Q: What does r2SCAN give for NiGa deposited on N-terminated diamond(100)?
A: The energy per unit interface area is 3.55 J m⁻².

Q: What does r2SCAN give for Cu2As deposited on Si(100)?
A: The energy per unit interface area is 0.08 J m⁻².

Q: What does r2SCAN give for NbPtSi on Si(111)?
A: The energy per unit interface area is 0.86 J m⁻².

Task: estimate the r2SCAN result for Ti5Si3 deposited on AlGaN2(000-1).
Answer: energy per unit interface area 0.09 J m⁻²

Task: estimate the r2SCAN result for Nb3Ir on N-terminated diamond(111).
Answer: energy per unit interface area 5.82 J m⁻²

Q: What does r2SCAN give for ZrIr3 deposited on 3C-SiC(100)?
A: The energy per unit interface area is 1.75 J m⁻².

Task: estimate the r2SCAN result for NiSb on Si(110).
Answer: energy per unit interface area 0.57 J m⁻²

Q: What does r2SCAN give for TaRh3 deposited on 3C-SiC(110)?
A: The energy per unit interface area is 2.05 J m⁻².

Q: What does r2SCAN give for Hf2Pd on AlGaAs2(001)?
A: The energy per unit interface area is 0.42 J m⁻².

Task: estimate the r2SCAN result for NiSi on Si(110), with segregated Er.
Answer: energy per unit interface area 0.75 J m⁻²

Task: estimate the r2SCAN result for C49-TiSi2 deposited on Si(100), with Te segregated at the interface.
Answer: energy per unit interface area 1.41 J m⁻²

Q: What does r2SCAN give for Er2Pt on SiGe(001)?
A: The energy per unit interface area is -0.17 J m⁻².